Calculated properties

PET-OMat-S (machine-learned potential) predicts that BeTe₄Zn₃ [#156] has a lowest zone-center optical phonon frequency (negative if imaginary) of 33.15 cm-1.

PBE gives ordered In₀.₅Ga₀.₅As [#156] a lowest zone-center optical phonon frequency (negative if imaginary) of 45.95 cm-1.

PBEsol predicts that ordered Mg₀.₅Zn₀.₅O [#123] ([100] axis strained uniaxially by -4.5%) has a lowest zone-center optical phonon frequency (negative if imaginary) of 181.6 cm-1 and a mean high-frequency relative permittivity of 4.228.

SevenNet-0 (machine-learned potential) gives a sheet of Bi2S3 a lowest zone-center optical phonon frequency (negative if imaginary) of 29.30 cm-1.

MACE-MPA-0 (machine-learned potential) predicts that a nanosheet of HfSTe has a lowest zone-center optical phonon frequency (negative if imaginary) of 96.28 cm-1.

SevenNet-0 (machine-learned potential) predicts that F₄NaSc [#166] has a lowest zone-center optical phonon frequency (negative if imaginary) of 121.8 cm-1.

PBE predicts that CdMgO₄Zn₂ [#160] has a lowest zone-center optical phonon frequency (negative if imaginary) of 45.01 cm-1.

PBE gives FeNi₂Si [#225] (in the unit cell of Ru₂FeSi) a lowest zone-center optical phonon frequency (negative if imaginary) of 85.60 cm-1.

non-SCC DFTB (tight binding) predicts that CSi [#194] ([11-20] axis strained uniaxially by -2%) has a lowest zone-center optical phonon frequency (negative if imaginary) of 436.0 cm-1.

PBE+D3(BJ) predicts that HfTe₂ [#164] (-1% isotropic strain within the (0001) plane) has a lowest zone-center optical phonon frequency (negative if imaginary) of 103.6 cm-1.

GFN1-xTB (tight binding) predicts that Ge-II has a lowest zone-center optical phonon frequency (negative if imaginary) of 75.02 cm-1.

PBEsol gives cubic O₃W (+2% isotropic strain within the (001) plane) (remark: doubtful) a lowest zone-center optical phonon frequency (negative if imaginary) of -349.3 cm-1.

PET-OMat-S+D3(BJ) (machine-learned potential) predicts that ordered GaTe₀.₅Se₀.₅ [#160] has a lowest zone-center optical phonon frequency (negative if imaginary) of 44.59 cm-1.

SevenNet-l3i5 (machine-learned potential) predicts that CrSiZn [#5] has a lowest zone-center optical phonon frequency (negative if imaginary) of 58.87 cm-1.

PBE predicts that ordered Ge₀.₇₅Si₀.₂₅ [#166] (+1% isotropic strain within the (0001) plane) has a lowest zone-center optical phonon frequency (negative if imaginary) of 53.80 cm-1.

PET-OMAD-S (machine-learned potential) gives B3N2P [Imm2] a lowest zone-center optical phonon frequency (negative if imaginary) of 369.3 cm-1.

PBE predicts that a sheet of Sb2Te3 (-1% biaxial strain in its plane) has a lowest zone-center optical phonon frequency (negative if imaginary) of 44.69 cm-1.

PET-MAD-S 1.6+D3(BJ) (machine-learned potential) gives Ga₂N₆Sc₃Y [#25] a lowest zone-center optical phonon frequency (negative if imaginary) of -105.5 cm-1.

PET-OMat-S (machine-learned potential) predicts that sinoite (N₂OSi₂) ((010) in-plane biaxial strain of -3%, no out-of-plane cell relaxation) has a lowest zone-center optical phonon frequency (negative if imaginary) of 245.3 cm-1.

PBEsol gives layered alpha-AlLiO₂ (-1.2% isotropic strain within the (0001) plane) a lowest zone-center optical phonon frequency (negative if imaginary) of 267.9 cm-1, a mean high-frequency relative permittivity of 3.095, a zero-frequency electronic refractive index (directional average) of 1.759 and a birefringence Δn (ne − no) of -0.046. In experiments on unstrained AlLiO2 (orthorhombic, Pna21), the refractive index is 1.615 (at 589 nm, greatest principal value).

MACE-MPA-0 (machine-learned potential) gives Se₄SnV [#7] a lowest zone-center optical phonon frequency (negative if imaginary) of 35.20 cm-1.

PET-OMat-S (machine-learned potential) gives CCrNbSi [#160] a lowest zone-center optical phonon frequency (negative if imaginary) of 119.6 cm-1.

PET-OMat-S (machine-learned potential) predicts that CoCu₃ [#221] has a lowest zone-center optical phonon frequency (negative if imaginary) of 167.3 cm-1.

PET-MAD-S 1.6 (machine-learned potential) predicts that N₄NbZr₃ [#65] (applied [001]–[010] shear of +2.25%) has a lowest zone-center optical phonon frequency (negative if imaginary) of -72.46 cm-1.

PBE gives Co₂Pd [#164] a lowest zone-center optical phonon frequency (negative if imaginary) of 91.64 cm-1.

MEAM (force field) gives Fe₃Mn [#166] a lowest zone-center optical phonon frequency (negative if imaginary) of 90.65 cm-1.

PET-OMat-S (machine-learned potential) predicts that CoCuAl [P3m1] has a lowest zone-center optical phonon frequency (negative if imaginary) of 112.1 cm-1.

rVV10 predicts that CdSeSnTe [#160] has a lowest zone-center optical phonon frequency (negative if imaginary) of 46.06 cm-1.

PBEsol predicts that AsHLi₄ [#88] ([001] axis strained uniaxially by -2.25%) has a lowest zone-center optical phonon frequency (negative if imaginary) of 82.94 cm-1, a mean high-frequency relative permittivity of 7.452 and a zero-frequency electronic refractive index (directional average) of 2.730.

r2SCAN predicts that fluorite CaF₂ (+1.5% [110] uniaxial strain, lateral dimensions fixed) has a lowest zone-center optical phonon frequency (negative if imaginary) of 254.0 cm-1.

MACE-MPA-0 (machine-learned potential) gives GaNi₂Ru [#225] a lowest zone-center optical phonon frequency (negative if imaginary) of 130.2 cm-1.

PBE predicts that a nanosheet of SbScSe₂Te has a lowest zone-center optical phonon frequency (negative if imaginary) of 51.85 cm-1.